DFT results

Within OFR2, orthorhombic Pt₂Co₂LaSi [Cmmm, No. 65] is found to have a calculated band gap Eg of 0.0 eV.
Within OFR2, a neutral Pd monovacancy (site 1 of 4) in tetragonal Pd₉Fe₂Mg [P4/mmm, No. 123] (relative to the pure elements, supercell of 48 atoms) (remark: doubtful: it includes the strain energy of another functional's geometry) is found to have a formation energy of 1.5 eV.
A (100) slab of tetragonal GaNi₂Pt [I4̄m2, No. 119] (thickness t = 5.6 Å) was studied in r2SCAN, where its surface formation energy equals 2.0 J/m².
Within PBEsol, NaNi2In2 [P-1] is found to have a compression modulus of 59 GPa.
A (100) slab of tetragonal RuTa₈ [I4/mmm, No. 139] (thickness t = 9.7 Å) was studied in r2SCAN, where its electronic DOS in a window of about ±0.2 eV centered on the Fermi energy equals 0.870 states/eV per atom.
Within PBEsol, Cs2RbKCd4Sb4 [C2/m] is found to have a cell volume per atom of 37 Å3/atom.
A (001) slab of orthorhombic Ni₂PdP [Cmcm, No. 63] (thickness t = 6.5 Å) was studied in r2SCAN, where its surface formation energy equals 2.0 J/m².
A (001) slab of anti-B-sesquioxide-type magnesium nitride [C2/m, No. 12] (thickness t = 10.6 Å) was studied in PET-OMAD-S (machine-learned potential), where its surface formation energy equals 2.3 J/m².
rhombohedral TaZr₂Se₆ [R3̄, No. 148] was studied in r2SCAN+D3(BJ), where its E_form equals -1.3 eV/atom.
A (100) slab of tetragonal SnCs₂Cl₄Br₂ [I4/mmm, No. 139] (thickness t = 3.8 Å) was studied in r2SCAN+SOC (remark: doubtful: it includes the strain energy of another functional's geometry), where its surface formation energy equals 0.1 J/m².
Within HISS, a (112̄0) slab of trigonal Cu₂ScYO₄ [P3̄m1, No. 164] (thickness t = 8.4 Å) is found to have an ionization energy of 5.1 eV.
A slab cut parallel to the (110) plane of Al₅Cu₄Rh (film thickness ~9 Å, {310}-oriented with respect to the parent cubic axes) was studied in MGGAC, where its electronic DOS in a window of about ±0.2 eV centered on the Fermi energy equals 0.310 states/eV per atom.
A neutral P monovacancy (4-fold site) in tetragonal Pt₇MgCa₂P₃ [I4̄m2, No. 119] (supercell of 26 atoms) was studied in HSE12, where its electronic DOS in a window of about ±0.4 eV centered on the Fermi energy equals 0.209 states/eV per atom.
Within HSE06+D3(BJ), an ultrathin sheet of monoclinic Sb₆S₄Se₂Te₃ [Cm, No. 8] (N = 2 layers) is found to have an effective mass of electrons of 0.14 m₀.
Within PBEsol, cubic Ga₁₂Mn [Im3̄, No. 204] is found to have an a-axis lattice constant of 7.456 Å, a mass density of 7.145 g/cm3, a mean distance to the closest neighbouring atom of 2.679 Å and a minimum atomic pair distance r_min of 2.679 Å.
Neutral antisite Mg on the Sc sublattice in rhombohedral Sn₂Pd₄ScMg [R3̄m, No. 166] (relative to the pure elements, supercell of 32 atoms) was studied in PBEsol, where its formation energy equals 0.8 eV.
A (100) slab of orthorhombic La₇Sr [Immm, No. 71] (thickness t = 9.2 Å) was studied in r2SCAN, where its electronic DOS in a window of about ±0.2 eV centered on the Fermi energy equals 1.549 states/eV per atom.
An Au atom occupying a Ru lattice site in rhombohedral AlFeRu₂ [R3̄m, No. 166] (1 of 16 replaced) was studied in PBEsol, where its substitution energy E_sub equals 0.6 eV.
A (001) slab of tetragonal Ni₄ScAs₂ [P4₂/mnm, No. 136] (thickness t = 3.7 Å) was studied in HSE06, where its electronic DOS in a window of about ±0.2 eV centered on the Fermi energy equals 0.373 states/eV per atom.
A slab cut parallel to the (001) plane of niobium (Nb) (≈14 Å thick, Nb → Mo substitution at the outermost Nb sites) was studied in HSE12, where its electronic DOS in a window of about ±0.2 eV centered on the Fermi energy equals 0.529 states/eV per atom.
A neutral N-on-S antisite in Sc4SnN2S [P-6m2] (32-atom cell, from the pure elements) was studied in SCAN (remark: doubtful: it includes the strain energy of another functional's geometry), where its formation energy equals 1.4 eV.
Within PBEsol, cubic Al₄Mn₈TiTa₃ [Pm3̄m, No. 221] is found to have a mass density of 9.137 g/cm3, a mean distance to the closest neighbouring atom of 2.555 Å, an a-axis lattice constant of 5.914 Å, a Ti–neighbour distance averaged over the 8 closest atoms of 2.550 Å and a Ta–neighbour distance averaged over the 8 closest atoms of 2.565 Å.
Neutral antisite Sn on the La sublattice (6-fold site) in tetragonal SnGa₂La₅ [I4/mcm, No. 140] (relative to the pure elements, supercell of 32 atoms) was studied in MACE-MPA-0 (machine-learned potential), where its formation energy equals -0.3 eV.
A neutral Nb monovacancy (site 2 of 3) in monoclinic Nb₃Ti₄ [P2₁/m, No. 11] (supercell of 28 atoms) was studied in r2SCAN, where its average outward breathing displacement of the defect's nearest neighbours equals -0.091 Å and its maximum atomic displacement in the host lattice equals 0.698 Å.